DFT results

Q: What does r²SCAN + SOC give for electrons in GeSiO4 (P3121)?
A: The maximum PF/τ at room temperature is 2.9 ×10¹⁰ W/(m K² s), the maximum PF/τ at 600 K is 8.1 ×10¹⁰ W/(m K² s) and the maximum PF/τ at 900 K is 14 ×10¹⁰ W/(m K² s).

Task: estimate the r²SCAN + SOC result for negative charge carriers (e⁻) in Pb3Mg3(TeO6)(PO4)2 (P321).
Answer: maximum PF/τ at room temperature 3.1 ×10¹⁰ W/(m K² s), maximum PF/τ at 600 K 8.3 ×10¹⁰ W/(m K² s) and maximum PF/τ at 900 K 14 ×10¹⁰ W/(m K² s)

Task: estimate the r²SCAN + SOC result for negative charge carriers (e⁻) in Ba3GeO5 (I4/mcm).
Answer: maximum PF/τ at room temperature 16 ×10¹⁰ W/(m K² s), maximum PF/τ at 600 K 30 ×10¹⁰ W/(m K² s) and maximum PF/τ at 900 K 37 ×10¹⁰ W/(m K² s)

Q: What does r²SCAN + SOC give for electrons in BaCaTaN3 (Cmcm)?
A: The maximum PF/τ at room temperature is 7.5 ×10¹⁰ W/(m K² s), the maximum PF/τ at 600 K is 21 ×10¹⁰ W/(m K² s) and the maximum PF/τ at 900 K is 39 ×10¹⁰ W/(m K² s).

Q: What does HSE06 + SOC give for hole-type charge carriers in La2ScTaO7 (Imma)?
A: The maximum PF/τ at room temperature is 12 ×10¹⁰ W/(m K² s), the maximum PF/τ at 600 K is 22 ×10¹⁰ W/(m K² s) and the maximum PF/τ at 900 K is 25 ×10¹⁰ W/(m K² s).

Q: What does r²SCAN + SOC give for negative charge carriers (e⁻) in BiSiTe3 (R-3) (remark: The undoped crystal's own electrons and holes change the coefficient by 10 μV/K or more up to 10¹⁸ per cm³ at 600 K and up to 10¹⁹ at 900 K, and the second set's often at heavier doping and lower temperature too. Those values hang on the gap, and on giving electrons and holes the same relaxation time. r2SCAN usually makes a gap too narrow. HSE06 gives these bands a gap of 0.39 eV)?
A: The maximum PF/τ at room temperature is 3.7 ×10¹⁰ W/(m K² s), the maximum PF/τ at 600 K is 12 ×10¹⁰ W/(m K² s) and the maximum PF/τ at 900 K is 20 ×10¹⁰ W/(m K² s).

Task: estimate the r²SCAN + SOC result for negative charge carriers (e⁻) in Y3BiO6 (Cmc21).
Answer: maximum PF/τ at room temperature 4.3 ×10¹⁰ W/(m K² s), maximum PF/τ at 600 K 11 ×10¹⁰ W/(m K² s) and maximum PF/τ at 900 K 17 ×10¹⁰ W/(m K² s)

Q: What does HSE06 + SOC give for hole-type charge carriers in Ca2NH (Fd-3m)?
A: The maximum PF/τ at room temperature is 17 ×10¹⁰ W/(m K² s), the maximum PF/τ at 600 K is 23 ×10¹⁰ W/(m K² s) and the maximum PF/τ at 900 K is 25 ×10¹⁰ W/(m K² s).

Task: estimate the HSE06 + SOC result for hole-type charge carriers in AgSbF6 (Ia-3) (remark: The holes are so heavy that they may hop rather than move in bands, which the calculation assumes).
Answer: maximum PF/τ at room temperature 6.5 ×10¹⁰ W/(m K² s), maximum PF/τ at 600 K 5.9 ×10¹⁰ W/(m K² s) and maximum PF/τ at 900 K 5.0 ×10¹⁰ W/(m K² s)

Task: estimate the r²SCAN + SOC result for negative charge carriers (e⁻) in ordered MoSe0.5S1.5 (P3m1) (remark: The undoped crystal's own electrons and holes change the coefficient by 10 μV/K or more up to 10¹⁹ per cm³ at 900 K, and the second set's often at heavier doping and lower temperature too. Those values hang on the gap, and on giving electrons and holes the same relaxation time. r2SCAN usually makes a gap too narrow. HSE06 gives these bands a gap of 1.16 eV).
Answer: maximum S²σ/τ at room temperature for abs(S) ≥ 100 μV/K 9.1 ×10¹⁰ W/(m K² s)

Task: estimate the HSE06 + SOC result for electrons in Ca2GeB2O7 (P-421m).
Answer: maximum PF/τ at room temperature 3.2 ×10¹⁰ W/(m K² s), maximum PF/τ at 600 K 8.9 ×10¹⁰ W/(m K² s) and maximum PF/τ at 900 K 16 ×10¹⁰ W/(m K² s)

Task: estimate the HSE06 + SOC result for holes in Na2HPO4 (P21/c) (remark: The holes are so heavy that they may hop rather than move in bands, which the calculation assumes).
Answer: maximum PF/τ at room temperature 6.4 ×10¹⁰ W/(m K² s), maximum PF/τ at 600 K 5.2 ×10¹⁰ W/(m K² s) and maximum PF/τ at 900 K 4.4 ×10¹⁰ W/(m K² s)

Task: estimate the r²SCAN + SOC result for electrons in Sr2YTaO6 (P21/c).
Answer: maximum PF/τ at room temperature 16 ×10¹⁰ W/(m K² s), maximum PF/τ at 600 K 43 ×10¹⁰ W/(m K² s) and maximum PF/τ at 900 K 66 ×10¹⁰ W/(m K² s)

Task: estimate the r²SCAN + SOC result for negative charge carriers (e⁻) in CsMgI3 (P63/mmc).
Answer: maximum PF/τ at room temperature 5.4 ×10¹⁰ W/(m K² s), maximum PF/τ at 600 K 15 ×10¹⁰ W/(m K² s) and maximum PF/τ at 900 K 24 ×10¹⁰ W/(m K² s)

Q: What does r²SCAN + SOC give for hole-type charge carriers in ordered AgIn0.5Ga0.5Te2 (I-4) (remark: The undoped crystal's own electrons and holes change the coefficient by 10 μV/K or more up to 10¹⁸ per cm³ at 600 K and up to 10¹⁹ at 900 K, and the second set's often at heavier doping and lower temperature too. Those values hang on the gap, and on giving electrons and holes the same relaxation time. r2SCAN usually makes a gap too narrow. HSE06 gives these bands a gap of 0.93 eV)?
A: The maximum PF/τ at room temperature is 5.3 ×10¹⁰ W/(m K² s), the maximum PF/τ at 600 K is 17 ×10¹⁰ W/(m K² s) and the maximum PF/τ at 900 K is 31 ×10¹⁰ W/(m K² s).

Task: estimate the r²SCAN + SOC result for hole-type charge carriers in Cs2PdAs2 (Cmcm) (remark: The undoped crystal's own electrons and holes change the coefficient by 10 μV/K or more up to 10¹⁹ per cm³ at 900 K, and the second set's often at heavier doping and lower temperature too. Those values hang on the gap, and on giving electrons and holes the same relaxation time. r2SCAN usually makes a gap too narrow. HSE06 gives these bands a gap of 1.40 eV).
Answer: maximum PF/τ at room temperature 18 ×10¹⁰ W/(m K² s), maximum PF/τ at 600 K 31 ×10¹⁰ W/(m K² s) and maximum PF/τ at 900 K 34 ×10¹⁰ W/(m K² s)